Crystal	Symmetry	Theory	Result
monoclinic Ac2LaK3Te6	No. 12	r2SCAN+rVV10	electrons per atom (filled shells, Ac 5f) 0.4; band centre from the valence band top (filled shells, Ac 5f) -1.74 eV; electrons per atom (filled shells, Te 5s) 1.7; band centre from the valence band top (filled shells, Te 5s) -9.48 eV; electrons per atom (filled shells, Te 5p) 4.8; band centre from the valence band top (filled shells, Te 5p) -1.10 eV
tetragonal AlCr2	No. 139	r²SCAN	electrons per atom (filled shells, Cr 3d) 5.1; band centre from the Fermi level (filled shells, Cr 3d) -2.55 eV; electrons per atom (filled shells, Al 3p) 2.4; band centre from the Fermi level (filled shells, Al 3p) -3.74 eV
hexagonal Ni5Cr	No. 189	r²SCAN	electrons per atom (filled shells, Cr 3d) 5.2; band centre from the Fermi level (filled shells, Cr 3d) -2.08 eV; electrons per atom (filled shells, Ni 3d) 8.8; band centre from the Fermi level (filled shells, Ni 3d) -2.21 eV
monoclinic U2Tl3LiSe6	No. 12	r2SCAN+rVV10	electrons per atom (filled shells, Tl 6s) 1.9; band centre from the Fermi level (filled shells, Tl 6s) -5.10 eV; electrons per atom (filled shells, Tl 6p) 0.9; electrons per atom (filled shells, U 6d) 2.4; electrons per atom (filled shells, U 5f) 2.9; band centre from the Fermi level (filled shells, U 5f) -1.00 eV
tetragonal ordered LaCu2Sn0.5Ge1.5	No. 115	r²SCAN	electrons per atom (filled shells, Sn 5s) 1.4; band centre from the Fermi level (filled shells, Sn 5s) -7.59 eV; electrons per atom (filled shells, Sn 5p) 2.8; band centre from the Fermi level (filled shells, Sn 5p) -3.31 eV; electrons per atom (filled shells, Ge 4s) 1.5; band centre from the Fermi level (filled shells, Ge 4s) -8.62 eV
triclinic C8H8N8S2Zn	No. 2	r2SCAN+rVV10	electrons per atom (filled shells, Zn 3d) 9.9; band centre from the valence band top (filled shells, Zn 3d) -5.38 eV; electrons per atom (filled shells, C 2p) 2.5; band centre from the valence band top (filled shells, C 2p) -5.58 eV; electrons per atom (filled shells, N 2p) 3.5; band centre from the valence band top (filled shells, N 2p) -4.81 eV
tetragonal Rh2Zr3Mg	No. 99	r²SCAN	electrons per atom (filled shells, Zr 4d) 3.1; band centre from the Fermi level (filled shells, Zr 4d) -1.93 eV; electrons per atom (filled shells, Rh 4d) 8.4; band centre from the Fermi level (filled shells, Rh 4d) -2.91 eV
monoclinic Ag3SbSe3	No. 14	r²SCAN	electrons per atom (filled shells, Ag 4d) 9.8; band centre from the valence band top (filled shells, Ag 4d) -3.69 eV; electrons per atom (filled shells, Sb 5s) 1.8; band centre from the valence band top (filled shells, Sb 5s) -8.63 eV; electrons per atom (filled shells, Sb 5p) 2.6; electrons per atom (filled shells, Se 4p) 4.7
triclinic SnFeLa4	No. 2	r²SCAN	electrons per atom (filled shells, Sn 5s) 1.4; band centre from the Fermi level (filled shells, Sn 5s) -7.11 eV; electrons per atom (filled shells, Sn 5p) 2.9; band centre from the Fermi level (filled shells, Sn 5p) -1.81 eV
triclinic C16H38I2N4O2	No. 2	r2SCAN+rVV10	electrons per atom (filled shells, N 2p) 3.6; band centre from the valence band top (filled shells, N 2p) -5.81 eV; electrons per atom (filled shells, I 5p) 5.7; band centre from the valence band top (filled shells, I 5p) -0.42 eV
Ba2V2O5	P4/mmm	r2SCAN+U	electrons per atom (filled shells, Ba 5p) 5.9; band centre from the Fermi level (filled shells, Ba 5p) -12.51 eV; electrons per atom (filled shells, V 3d) 3.2; band centre from the Fermi level (filled shells, V 3d) -2.83 eV; electrons per atom (filled shells, O 2p) 5.1; band centre from the Fermi level (filled shells, O 2p) -4.08 eV
Sr2Pd6ZnAs	C2/m	r²SCAN	electrons per atom (filled shells, As 4p) 3.7; band centre from the Fermi level (filled shells, As 4p) -4.13 eV
orthorhombic VThB4	No. 65	r²SCAN	electrons per atom (filled shells, Th 6d) 2.5; band centre from the Fermi level (filled shells, Th 6d) -3.63 eV; electrons per atom (filled shells, Th 5f) 0.6; band centre from the Fermi level (filled shells, Th 5f) -2.23 eV; electrons per atom (filled shells, V 3d) 3.8; band centre from the Fermi level (filled shells, V 3d) -1.76 eV
Pd3InAl2	P4/mmm	r²SCAN	electrons per atom (filled shells, Pd 4d) 9.4; band centre from the Fermi level (filled shells, Pd 4d) -3.88 eV; electrons per atom (filled shells, In 5s) 1.0; band centre from the Fermi level (filled shells, In 5s) -6.80 eV; electrons per atom (filled shells, In 5p) 2.1; band centre from the Fermi level (filled shells, In 5p) -3.96 eV
monoclinic O2SnF5	No. 5	r2SCAN+rVV10	electrons per atom (filled shells, Sn 5s) 0.5; band centre from the valence band top (filled shells, Sn 5s) -5.64 eV; electrons per atom (filled shells, Sn 5p) 0.6; band centre from the valence band top (filled shells, Sn 5p) -3.26 eV; electrons per atom (filled shells, O 2p) 3.4; band centre from the valence band top (filled shells, O 2p) -6.65 eV
Eu5Cr2O12	C2/m	r²SCAN	electrons per atom (filled shells, Eu 5d) 1.1; band centre from the Fermi level (filled shells, Eu 5d) -3.24 eV; electrons per atom (filled shells, Eu 4f) 6.2; band centre from the Fermi level (filled shells, Eu 4f) -1.10 eV; electrons per atom (filled shells, Cr 3d) 3.9; band centre from the Fermi level (filled shells, Cr 3d) -3.73 eV